Computed values

Q: What does r²SCAN give for Rh3Y2Ca (P4/mmm) (remark: metallic, and in good metals electrons carry most of the heat)?
A: The bulk modulus divided by modulus of rigidity is 2.55, the longitudinal sound velocity is 4.47 km/s, the shear-wave speed cs is 2.27 km/s, the Debye velocity is 2.54 km/s, the Debye temperature (ΘD) is 279 K and the κph,min is 0.68 W/m-K.

Task: estimate the r²SCAN result for Y3GaC (Pm-3m) (remark: metallic, and in good metals electrons carry most of the heat).
Answer: bulk modulus divided by modulus of rigidity 1.18, longitudinal sound velocity 5.95 km/s, shear-wave speed cs 3.75 km/s, Debye velocity 4.13 km/s, Debye temperature (ΘD) 433 K and κph,min 0.93 W/m-K

Q: What does r²SCAN give for Sc3Pt2Ga4 (C2/m) (remark: metallic, and in good metals electrons carry most of the heat)?
A: The bulk modulus divided by modulus of rigidity is 1.88, the longitudinal sound velocity is 4.93 km/s, the shear-wave speed cs is 2.75 km/s, the Debye velocity is 3.07 km/s, the Debye temperature (ΘD) is 353 K and the κph,min is 0.87 W/m-K.

Q: What does r2SCAN+rVV10 give for trichloroborane (P63/m)?
A: The bulk modulus divided by modulus of rigidity is 1.58, the longitudinal sound velocity is 2.76 km/s, the shear-wave speed cs is 1.62 km/s, the Debye velocity is 1.79 km/s, the Debye temperature (ΘD) is 183 K and the κph,min is 0.39 W/m-K.

Q: What does r²SCAN give for ordered YMg0.5Zn3.5 (P-4m2) (remark: metallic, and in good metals electrons carry most of the heat)?
A: The bulk modulus divided by modulus of rigidity is 3.84, the longitudinal sound velocity is 4.15 km/s, the shear-wave speed cs is 1.82 km/s, the Debye velocity is 2.06 km/s, the Debye temperature (ΘD) is 232 K and the κph,min is 0.62 W/m-K.

Q: What does r²SCAN give for Mg3ZnIn12 (P4/mmm) (remark: metallic, and in good metals electrons carry most of the heat)?
A: The bulk modulus divided by modulus of rigidity is 5.64, the longitudinal sound velocity is 2.93 km/s, the shear-wave speed cs is 1.11 km/s, the Debye velocity is 1.26 km/s, the Debye temperature (ΘD) is 130 K and the κph,min is 0.34 W/m-K.

Task: estimate the r2SCAN+rVV10 result for TlSbP2S6 (P21).
Answer: bulk modulus divided by modulus of rigidity 1.99, longitudinal sound velocity 3.01 km/s, shear-wave speed cs 1.65 km/s, Debye velocity 1.84 km/s, Debye temperature (ΘD) 190 K and κph,min 0.42 W/m-K

Q: What does r²SCAN give for RuMgLa4 (F-43m) (remark: metallic, and in good metals electrons carry most of the heat)?
A: The bulk modulus divided by modulus of rigidity is 2.91, the longitudinal sound velocity is 3.25 km/s, the shear-wave speed cs is 1.58 km/s, the Debye velocity is 1.77 km/s, the Debye temperature (ΘD) is 169 K and the κph,min is 0.36 W/m-K.